Calculated properties

- MnP-type NiSi (111) twin boundary with Mn in place of Si, 2.63 solute atoms per nm²: r2SCAN + Landauer transport (remark: this method missed its lab check on pure metals' clean boundaries; the solute hardly binds there; the solute's site lies off the boundary plane; the solute changed the boundary's structure; what a magnetic solute adds depends strongly on the functional; may not be converged) spin-up RA product 3.60 fΩ m², RA_↓ 3.64 fΩ m²
- nickel on the Al sublattice at the Σ3 (111)[1-10] symmetric tilt grain boundary in RuAl with the CsCl structure, 6.49 solute atoms per nm²: r2SCAN + Landauer transport (remark: this method missed its lab check on pure metals' clean boundaries; the functionals differ widely on the added resistance; the functionals differ on the solute's moment; may not be converged) spin-up RA product 4.51 fΩ m², RA_↓ 3.92 fΩ m²